| formula | space group | method | result |
|---|---|---|---|
| monoclinic InGa₂AlS₆ | #15 | r2SCAN | theoretical least direct gap slope with log volume -5.92 eV; hydrostatic bulk modulus 75.3 GPa |
| SrBeNpN3 | P21/m | r2SCAN | mean Bader basin volume (Sr) 17.8 Å³; mean Bader basin volume (Be) 1.6 Å³; mean Bader basin volume (Np) 16.7 Å³; mean Bader basin volume (N) 16.9 Å³ |